We ran PBEsol on Ba2AgSbO6 (space group I4/m) (remark: doubtful) and found that its hole mass (harmonic mean over directions) is 2.232 m_e. When Li_Mg in Ir4MgSr2Ge3 (space group P-4m2, no. 115) (1/4 substitution) is calculated with MACE-MPA-0 (machine-learned potential), the substitution energy is 0.32 eV. When Ga4Y(100) (space group Imma, no. 74) (6.6 Å thick) is calculated with r2SCAN (remark: doubtful), the density of states within about 0.2 eV of the Fermi level is 0.312 states/eV per atom. When Sn substituting for Ti in Ba3Ti2O6 (space group I4/mmm) (1 in 6) is calculated with r²SCAN+SOC (remark: doubtful: it includes the strain energy of another functional's geometry), the substitution energy is 3.36 eV. We ran r²SCAN-L on BiCuSr (space group P4/nmm, no. 129) and found that its density of states within about 0.4 eV of the Fermi level is 0.146 states/eV per atom. When CdZn5Se4Te2 (space group Cm) is calculated with r2SCAN, the lattice constant a is 15.47 Å, the lattice constant b is 12.45 Å and the lattice constant c is 9.940 Å. We ran LDA on S substituting for O (site 2 of 3) in BaO6Cl2 (space group Fdd2) (1 in 24) and found that its calculated widest gap near the Fermi level is 3.301 eV and its calculated gap between filled and empty levels is 3.301 eV. When MoW2TaP4(11-20) (space group P-6m2, no. 187) (6.5 Å thick) is calculated with HSE06, the work function is 4.52 eV. We ran r²SCAN+D3(BJ)-ATM on Ru substituting for Zn in kesterite Cu2ZnGeS4 (space group I-4) (1 in 4) and found that its net spin moment of the cell is 2 μB and its largest spin moment on one atom is 1.232 μB. We ran r2SCAN on Al2AsSb(11-20) (space group P3m1, no. 156) (8.3 Å thick) and found that its ionization energy is 5.36 eV. When NiPt3Co3(11-20) (space group R3m, no. 160) (4.0 Å thick) is calculated with r2SCAN, the net moment is 1.26 μB/atom. When NiCuZn4Se8 (space group F-43m, no. 216) is calculated with r2SCAN, the density is 5.916 g/cm³, the mean distance to the nearest neighbour is 2.382 Å, the lattice constant a is 10.45 Å, the mean distance from Zn to its 4 nearest neighbours is 2.572 Å and the mean distance from Cu to its 4 nearest neighbours is 2.334 Å. When Rh_Co in D019 Co3Mo (1/18 substitution) is calculated with PBEsol, the density of states within about 0.4 eV of the Fermi level is 0.905 states/eV per atom, the spin polarisation near the Fermi level is -1.35 %, the net spin moment of the cell is 4.636 μB and the largest spin moment on one atom is 0.395 μB. When BiSn2Ga2(100) (space group P4/mbm, no. 127) (12.8 Å thick) is calculated with PBEsol, the surface energy is 0.40 J/m2. We ran r²SCAN+SOC on Na_Sr (next to 4 Ag and 3 Ga) in GaAgSr2 (space group P21/m, no. 11) (1/16 substitution) and found that its density of states within about 0.4 eV of the Fermi level is 0.652 states/eV per atom. We ran PBEsol on AgPd2Sr2(100) (space group P4/mbm, no. 127) (14.8 Å thick) and found that its density of states within about 0.2 eV of the Fermi level is 0.412 states/eV per atom. We ran r2SCAN on VSi2O6(001) (space group C2/c, no. 15) (5.0 Å thick) and found that its mean distance to the nearest neighbour is 1.670 Å, its distance between the film's outermost nuclei is 4.580 Å and its shortest distance between two atoms is 1.635 Å. We ran MACE-MPA-0 (machine-learned potential) on Fe2LaAsN (space group Cmcm, no. 63) and found that its volume is 14.5 Å³/atom. We ran HSE06 on AlTaCu10Ag2Rh2 (space group Fmm2, no. 42) (remark: doubtful: it includes the strain energy of another functional's geometry) and found that its energy of formation is 0.11 eV/atom. When Sn3SSe5 (space group P31m, no. 157) is calculated with r²SCAN+D3(BJ), the mean electron mass is 0.34 m_e. When Sn4AgSe5(110) (space group I4/m, no. 87) (13.0 Å thick) is calculated with BEEF-vdW (remark: doubtful: it includes the strain energy of another functional's geometry), the surface energy is 0.31 J/m2. When neutral Li_i in V5O12 (space group P1, no. 1) (34 atoms/cell) is calculated with r2SCAN, the net spin moment of the cell is 3 μB and the largest spin moment on one atom is 0.642 μB. When MoW2Ta (space group F-43m, no. 216) is calculated with PBEsol, the lowest optical phonon at the zone centre (negative if imaginary) is 172.0 cm⁻¹. When PrNaO2(001) (space group I41/amd, no. 141) (5.4 Å thick) is calculated with r2SCAN, the surface energy is 0.40 J/m2. We ran LDA on neutral In_i in Ga3InAs2Sb2 (space group Pmm2, no. 25) (32 atoms/cell) and found that its density of states within about 0.4 eV of the Fermi level is 0.161 states/eV per atom. When Ga_Si in Hf5Si3 (space group P63/mcm, no. 193) (1/12 substitution) is calculated with r2SCAN, the lattice constant a is 7.870 Å, the lattice constant c is 5.493 Å, the mean distance from the doped site to its 11 nearest neighbours is 2.903 Å and the change in volume per atom is 0.465 %. We ran r2SCAN on RhGe4 (space group P3121, no. 152) and found that its density of states within about 0.4 eV of the Fermi level is 0.239 states/eV per atom. We ran r2SCAN on Cd2SeTe(100) (space group P4/nmm, no. 129) (6.2 Å thick) and found that its work function is 4.91 eV. We ran r²SCAN+SOC on Cd_In in InIrY2 (space group P4/mmm, no. 123) (1/8 substitution) (remark: doubtful: it includes the strain energy of another functional's geometry) and found that its substitution energy is 0.40 eV. We ran HSE06 on GaInB2As4 (space group P1, no. 1) and found that its lattice constant a is 3.707 Å, its lattice constant b is 6.439 Å, its lattice constant c is 6.682 Å, its density is 5.566 g/cm³, its mean distance to the nearest neighbour is 2.200 Å and its shortest distance between two atoms is 2.078 Å. When the (11-20) surface of Mg2STe (space group R3m) (8.5 Å film) is calculated with HSE06, the electron affinity is 2.99 eV. We ran BEEF-vdW on Sr4TeSeH4 (space group P2/m, no. 10) (remark: doubtful) and found that its hole mass (harmonic mean over directions) is 0.818 m_e.